Simulation summary

WSe₂ (0001) (P6₃/mmc)/Ba₃As₂O₈ (0001) (R-3m) stack / r²SCAN+rVV10 with HSE06 band edges / VBO (WSe₂ relative to Ba₃As₂O₈) 0.92 eV / CBO (WSe₂ relative to Ba₃As₂O₈) -3.94 eV
BaSnO₃–KNb₀.₂₅Sb₀.₇₅O₃ heterointerface grown on SrHfO₃(001) / a dielectric-dependent hybrid+SOC / VBO (BaSnO₃ relative to KNb₀.₂₅Sb₀.₇₅O₃) -0.375 eV / theoretical band gap E_g of BaSnO₃ 3.259 eV / theoretical band gap E_g of KNb₀.₂₅Sb₀.₇₅O₃ 2.405 eV
VSb₂ on a GaN (10-10) substrate / DFT (r2SCAN) / interfacial energy per unit area (γ_int) 1.18 J m-2
NiGe (001) (Pnma) grown on TbMg (100) (Pm-3m) / r²SCAN+rVV10 / separation work 3.57 J m-2 / minimum interfacial distance 2.74 angstrom / work function difference (NiGe minus TbMg) 1.50 eV
P-62m Pd2Si(11-21) on P42/mnm MgF2(101) / r²SCAN+rVV10 with HSE06 band edges (remark: this method failed a lab check: a barrier's change between two metals on one substrate) / φ_Bn 3.19 eV / φ_Bp 6.44 eV
Ta on an In₂AsP (110) substrate / r²SCAN with HSE06 band edges (remark: this method failed a lab check: a barrier's change between two contacts on one III–V crystal; this method failed a lab check: a barrier's change between two nitrides or other such compounds on Si or Ge) / φ_Bn 0.13 eV / φ_Bp 0.62 eV
Cu(111) on ZrO2(111) (baddeleyite structure) / r²SCAN+rVV10 (remark: this method failed a lab check: a work of adhesion's change between two substrates) / ideal work of separation (W_sep) 0.99 J m-2 / interfacial work of adhesion (bounded above by 2γ of the metal) 0.99 J m-2 / contact angle θ 118 deg [experiment: Cu on ZrO2: work of adhesion 0.65 J/m² (liquid metal)]
a-Sm₀.₉Nb₀.₁O₁.₆ gate dielectric on GaN / dielectric-dependent PBE0 (remark: a learned potential made the glass; 4f levels left out) / theoretical energy gap of the insulator 5.394 eV